CoCuPtS4 (No. 74) was studied in DFT (r2SCAN), where its calculated band gap equals 0.63 eV. Within DFT (r2SCAN), Al4O15Sr6Y2 (No. 5) is found to have a calculated band gap of 4.82 eV. CoPTe (No. 31) was studied in DFT (r2SCAN), where its calculated band gap equals 0.00 eV. PtN2 (Pa-3) was studied in DFT (r2SCAN), where its calculated band gap equals 1.66 eV. Within r2SCAN+rVV10, tetragonal TlSe (I4/mcm) is found to have a calculated band gap of 0.14 eV. As measured, it has a band gap of 0.74 eV (298 K). Within DFT (r2SCAN), AgMnO6Te (No. 163) is found to have a calculated band gap of 0.00 eV. Ga5P3Se3 (No. 25) was studied in DFT (r2SCAN), where its calculated band gap equals 1.08 eV. Within r2SCAN+U, BBiCo2O10P2 (No. 11) is found to have a calculated band gap of 3.84 eV.